Calculated properties

Al18GeMgMo9Zn7(1 0 0) slab in P1, triclinic by the study of adsorption in HSE06+D4 (starting from r²SCAN's structures) => ΔE_N* (HSE06+D4) -1.53 eV
Cu2N3Ni10Zn4(0 0 1) slab in I4/mmm, tetragonal by the study of adsorption in HSE06+D4 (starting from r²SCAN's structures) => ΔE_N* (HSE06+D4) 0.38 eV, ΔE_O* (HSE06+D4) 0.33 eV, HSE06+D4 adsorption energy difference (N minus O) 0.05 eV